Calculated properties

WC gives CdRh2Zn (Fm-3m) a mean density of states in a window of roughly ±0.2 eV centred on EF of 0.885 states/eV per atom.
HSE06 gives La2Y2PSbBi2 (P2/m) (+2.4% biaxial strain in the (100) plane) a calculated Eg of 0.00 eV.
HSE06+BSE gives AlNbO₄ (Cmmm) (uniaxially strained by -3% along [100]) a binding energy Eb of the lowest-energy direct exciton of 0.583 eV.
PET-OMat-S+D3(BJ) (machine-learned potential) gives wolframite-type ScTaO₄ (uniaxially strained by +2% along [100]) an elastic strain energy of 2.354 meV per atom and a uniaxial normal stress (compression negative) of 3.294 GPa.